Simulation summary

r2SCAN meta-GGA run on monoclinic Al5CuPt2 (space group Pm, monoclinic), -1.5% biaxial strain parallel to (010) finished: lattice constant a = 4.424 Å, lattice constant b = 3.109 Å, lattice constant c = 8.693 Å, density = 8.381 g/cm³, mean distance to the nearest neighbour = 2.534 Å, shortest distance from Cu to its first shell of neighbours = 2.558 Å
HSE06 hybrid DFT run on CsCu3S2 (space group P-3m1), -4.5% uniaxial strain along [1-100], other dimensions held finished: theoretical band gap = 2.38 eV